Calculated properties

Crystal, Symmetry, System, Theory, Remark, Result
TiWO5, I4mm, at 6 GPa, PET-MAD-S 1.6 (machine-learned potential), -, average volume per atom 16.4 A^3/atom
orthorhombic PbCl2, -, "+2.25% biaxial strain in the (010) plane, other dimensions held", PBE, -, hole effective mass mh* harmonically averaged over directions 2.593 m_0; strain energy per atom 3.039 meV/atom; average in-plane stress (σxx + σyy)/2 (tensile > 0) 0.695 GPa
Br1 Fe1 Ni1 Sb1, P3m1, -, PET-OMat-S (machine-learned potential), doubtful: it relaxed to a cell whose proportions differ from the given one's by over 8%, average volume per atom 20.2 A^3/atom
MnCo, P-6m2, -, MACE-MPA-0 (machine-learned potential), -, formation energy per atom 0.01 eV per atom
Hf2RuNi, Cmmm, -, PET-OMat-S (machine-learned potential), -, average volume per atom 16.6 A^3/atom
Ga3Al2N2As3, R3m, -2.25% uniaxial strain along [0001], MACE-MPA-0 (machine-learned potential), -, average volume per atom 18.1 A^3/atom
C3 Si1, R3m, -0.75% biaxial strain in the (0001) plane, GFN1-xTB (tight binding), -, average volume per atom 8.2 A^3/atom
Mo1 Si4 Ti2 V1, Pmm2, +3% biaxial strain in the (010) plane, PBEsol, -, theoretical bandgap energy 0.00 eV